First-principles data

Within PBE, tetragonal TaAl [P4/mmm] is found to have an electronic DOS in a window of about ±0.2 eV centered on the Fermi energy of 0.370 states/eV per atom and an energy relative to the CuPt-type phase of -155.6 meV/atom.
trigonal ordered NbS1.5Se0.5 [P3m1] was studied in vdW-DF-C09, where its electronic DOS in a window of about ±0.2 eV centered on the Fermi energy equals 0.900 states/eV per atom.
monoclinic Ir5Ni2Pt [Pm] (at p = 6 GPa) was studied in PBEsol, where its electronic DOS in a window of about ±0.2 eV centered on the Fermi energy equals 1.354 states/eV per atom.
Within PBEsol, FeCo2 [C2/m] (+3% biaxial strain in the (001) plane, other dimensions held) is found to have an electronic DOS in a window of about ±0.2 eV centered on the Fermi energy of 0.998 states/eV per atom, a DOS spin polarization near E_F of -67.32 %, a highest spin magnetic moment among all atomic sites of 2.579 μ_B, a total energy per atom referenced to zero strain of 26.98 meV/atom and a mean biaxial stress (tension positive) of 12.69 GPa.
rhombohedral Ta3V3GaGe [R3] was studied in r²SCAN, where its electronic DOS in a window of about ±0.2 eV centered on the Fermi energy equals 1.394 states/eV per atom.
tetragonal Sr2TiRuO6 [I4/m] ((001) plane strained biaxially by +1.6%) was studied in LDA, where its electronic DOS in a window of about ±0.2 eV centered on the Fermi energy equals 0.388 states/eV per atom, its DOS spin polarization near E_F equals -26.94 % and its highest spin magnetic moment among all atomic sites equals 1.131 μ_B.
monoclinic TaNbO2S2 [Cm] ((100) plane strained biaxially by +2.4%) was studied in rev-vdW-DF2, where its electronic DOS in a window of about ±0.2 eV centered on the Fermi energy equals 0.436 states/eV per atom.
Within LAK, monoclinic Ti3Ge3S2O2 [C2] is found to have an electronic DOS in a window of about ±0.2 eV centered on the Fermi energy of 0.578 states/eV per atom.
Within PBE+D3(BJ), TiSe2 [P-3m1] (on the lattice of HfSe2) (remark: doubtful) is found to have an electronic DOS in a window of about ±0.2 eV centered on the Fermi energy of 0.264 states/eV per atom.
Within MS2, tetragonal vanadium pentoxide (V2O5) [I4/mmm] is found to have an electronic DOS in a window of about ±0.2 eV centered on the Fermi energy of 0.257 states/eV per atom.
tetragonal KBiNb2O6 [I-42m] was studied in rSCAN, where its electronic DOS in a window of about ±0.2 eV centered on the Fermi energy equals 0.328 states/eV per atom.
Within revPBE+D3(BJ), trigonal InAlPSb [P3m1] is found to have an electronic DOS in a window of about ±0.2 eV centered on the Fermi energy of 0.071 states/eV per atom.